Calculations on the initial uptake of bis(ethylcyclopentadienyl)ruthenium after the inhibitor acetylacetone (enol) (100 Pa; a layer with a one-molecule gap in each cell wherever it stays) on wurtzite CoO(0001) with 5.7 bridging OH per nm² (a model of cobalt's native oxide) versus methylated amorphous SiO2 (a model of SiOCH), with 2.8 Si-CH3 and 1.4 OH per nm² (precursor at 10 Pa) with transition-state theory on optB88-vdW//r2SCAN+rVV10 (no better than guessing on published processes) (remark: r2SCAN+rVV10 missed its lab check on sticking probabilities; first steps on ideal surfaces, not a film's selectivity; one patch of a glass that a learned potential made; the slab may have a lower form; this approach missed its lab check on selectivity; this method nearly closes the oxide's gap; uptake on SiOCH may be too high; uptake on oxidised Co is rough) yield an orders of magnitude in uptake-rate ratio, oxidized Co over SiOCH, at 250 °C of 6.0 and an orders of magnitude in uptake-rate ratio, oxidized Co over SiOCH, at 350 °C of 4.7.